At the rev-vdW-DF2 level, MoWTe4 (space group P-6m2) shows an effective mass of electrons of 0.47 m_e.

At the DFT (PBEsol) level, O4SiTi (space group C2, No. 5) shows an effective mass of electrons of 2.12 m_e.

At the DFT (PBEsol) level, BaPbTi2O6 (space group Amm2) (+0.8% uniaxial strain along [001]) shows an effective mass of electrons of 0.77 m_e.

According to DFT-LDA, CuPS2 (space group Pnma) (remark: doubtful: the gap is so narrow that the bands may be inverted) has an effective mass of electrons of 0.35 m_e.